DFT results

Crystal & System & Functional & Remark & Elastic stiffness coefficient c44 (Voigt notation) [GPa] & Elastic stiffness coefficient c55 (Voigt notation) [GPa] & Elastic stiffness coefficient c66 (Voigt notation) [GPa] \\
\hline
orthorhombic Pca2_1 Hf$_{0.5}$Zr$_{0.5}$O$_2$ with Gd and Ge on 12.5% and 6.25% of the cation sites and compensating V_O on 3.12% of the O sites & stress-free, one quasi-random Hf13Zr13Gd4Ge2O62 cell, single domain, axis 1 the long one and 3 along the polarization as counted from fluorite & GGA-PBEsol & not checked against measurements & 60 & 50 & 85 \\
polar o-phase (Pca21) ZrO$_2$ containing uncompensated O vacancies at a site concentration of 1.56% & (001) film at 0% biaxial strain, Zr32O63 cell, single domain, axis 1 the long one and 3 along the polarization as counted from fluorite & GGA-PBEsol & not checked against measurements & 81 & 85 & 121 \\